Simulation summary

Calculations on the reaction Hf* + 4 F* + HCOOH(g) → Hf vacancy + HfF3(HCOO)(g) + HF(g) at a top Hf atom (originally bonded to 6 F) on HfF₄ surface with (100) orientation (cell area 1.52 nm²) with r²SCAN+rVV10 (remark: this method missed its lab check on which materials etch) yield an overall reaction energy per atom removed of 3.83 eV.